Compound, Space group, System, Theory, Remark, γ_surf [J m-2]
CoAl5Te3O18 (10-10) surface, P321, without spin polarization, r2SCAN meta-GGA, -, 1.67
BeSc2S4, Fd-3m, (111) surface, r2SCAN meta-GGA, -, 0.77
Cr3MnB8 (111) surface, Pm, -, r2SCAN meta-GGA, -, 2.33
K3Na3MgMn12Ga4As12Te4 (01-11) surface, P-3m1, -, r2SCAN meta-GGA, -, 0.52
BaSr8La3O12, P4/mmm, (101) surface, r2SCAN meta-GGA, perhaps lowered by a distortion, 0.66
YIn11N12, P3m1, (11-21) surface, r2SCAN+rVV10, -, 1.74
CaNbPd6, Fm-3m, (331) surface, DFT (PBEsol), -, 1.87
LaSm2Th4N7, P63/mmc, (11-22) surface, r2SCAN meta-GGA, -, 1.66